Q: What does r2SCAN+rVV10 give for the reaction Ir(MeCp)(chd) → Ir(MeCp)* + chd (Ir(MeCp)(chd) = (1,3-cyclohexadiene)(methylcyclopentadienyl)iridium) on amorphous SiO2 with 4.1 OH per nm² (1.45 nm² cell) (remark: one patch of a glass that a learned potential made; the slab has a lower form)?
A: The length of the new Ir-O bond in the product is 2.05 angstrom.